Computed values

| compound | space group | system | method | remark | result | expt. |
|---|---|---|---|---|---|---|
| alpha-argentic fluoride | Pbca | - | r²SCAN+rVV10 | - | density 5.94 g/cm³; cohesive energy 2.99 eV/atom | density 5.942 g/cm³ (orthorhombic) |
| NaTiO(OH)3 | R-3 | (10-11) surface plane | r2SCAN | - | ionization energy 6.45 eV | - |
| Pr7AuV4O16(AsO4)4 | I-42m | - | r2SCAN | - | volume 14.3 Å³/atom | - |
| calcium beryllium antimonide (Ca2BeSb2) | I-42d | - | r²SCAN+rVV10 | - | volume 25.8 Å³/atom | - |
| cesium magnesium germanide (Cs2MgGe) | Cmcm | - | HSE06 | - | calculated least direct gap 0.49 eV; calculated band gap with spin-orbit coupling 0.49 eV | - |
| Ti7O11N2 | C2/m | - | HSE06 | - | volume 11.3 Å³/atom | - |
| silver palladium oxide (AgPdO3) | Cmmm | - | r²SCANh | the magnetic order is undecided | largest atomic moment 0.28 μB; magnetisation 0.11 T; lead of parallel spins over the best other order 2 meV per magnetic atom | - |
| La4CuGaP2F2 | P63/mmc | - | r2SCAN | - | bulk modulus 77 GPa | - |